Formula; Symmetry; Theory; Result
Zn4Cu3Pt; Pmma, No. 51; DFT (r2SCAN); "total DOS at the Fermi energy calculated with SOC 0.28 per eV per atom; spin-orbit-corrected cohesive energy E_coh 3.07 eV per atom"
Pt2Rh9Cr; P4/mmm, No. 123; DFT (r2SCAN); "total DOS at the Fermi energy calculated with SOC 1.19 per eV per atom; spin-orbit-corrected cohesive energy E_coh 5.16 eV per atom"
GaCu2Te2S; Cc, No. 9; DFT (r2SCAN); total DOS at the Fermi energy calculated with SOC 0.41 per eV per atom
Ga3Pt2Y; P6/mmm, No. 191; DFT (r2SCAN); total DOS at the Fermi energy calculated with SOC 0.34 per eV per atom
TmZnSn2; P4/nmm; DFT (r2SCAN); total DOS at the Fermi energy calculated with SOC 0.39 per eV per atom
BiAgO3; C2/m, No. 12; DFT (r2SCAN); total DOS at the Fermi energy calculated with SOC 0.08 per eV per atom
Bi3Pd4Ba2Sb; P-4m2, No. 115; r2SCAN+rVV10; total DOS at the Fermi energy calculated with SOC 0.50 per eV per atom
IrRuTaSc; F-43m, No. 216; DFT (r2SCAN); "total DOS at the Fermi energy calculated with SOC 0.61 per eV per atom; spin-orbit-corrected cohesive energy E_coh 6.71 eV per atom"
Al2PdIrNi2Ti2; P-4m2, No. 115; DFT (r2SCAN); total DOS at the Fermi energy calculated with SOC 0.69 per eV per atom
InZnAu4; Imma, No. 74; DFT (r2SCAN); total DOS at the Fermi energy calculated with SOC 0.29 per eV per atom
SnCrV6; Pm-3, No. 200; DFT (r2SCAN); total DOS at the Fermi energy calculated with SOC 0.48 per eV per atom
Zn16Hf; Cmcm, No. 63; DFT (r2SCAN); "total DOS at the Fermi energy calculated with SOC 0.22 per eV per atom; spin-orbit-corrected cohesive energy E_coh 1.81 eV per atom"
NbTa4Ti; P-3m1, No. 164; DFT (r2SCAN); "total DOS at the Fermi energy calculated with SOC 1.38 per eV per atom; spin-orbit-corrected cohesive energy E_coh 6.81 eV per atom"
Sc3Rh4Sn; R-3m; DFT (r2SCAN); total DOS at the Fermi energy calculated with SOC 0.76 per eV per atom
Bi2U; P4/nmm, No. 129; r2SCAN+rVV10; total DOS at the Fermi energy calculated with SOC 0.73 per eV per atom
AuAc2O2; I4/mmm, No. 139; DFT (r2SCAN); total DOS at the Fermi energy calculated with SOC 0.35 per eV per atom
SnZn2Y; P4/mmm, No. 123; DFT (r2SCAN); total DOS at the Fermi energy calculated with SOC 0.28 per eV per atom
BiSnSr2N; P4/mmm, No. 123; r2SCAN+rVV10; total DOS at the Fermi energy calculated with SOC 0.25 per eV per atom
In3Nb12Ta; Pmmm, No. 47; DFT (r2SCAN); total DOS at the Fermi energy calculated with SOC 1.07 per eV per atom
SnAlBa; P-6m2, No. 187; DFT (r2SCAN); total DOS at the Fermi energy calculated with SOC 0.45 per eV per atom
La2YSb2; P4/mbm; r2SCAN+rVV10; total DOS at the Fermi energy calculated with SOC 0.73 per eV per atom
SrGa2Sn; Pnma; DFT (r2SCAN); total DOS at the Fermi energy calculated with SOC 0.25 per eV per atom
HfNiTe; Cmcm, No. 63; r2SCAN+rVV10; total DOS at the Fermi energy calculated with SOC 0.51 per eV per atom
Zn8Cu4Hf; I4/mmm, No. 139; DFT (r2SCAN); "total DOS at the Fermi energy calculated with SOC 0.33 per eV per atom; spin-orbit-corrected cohesive energy E_coh 2.72 eV per atom"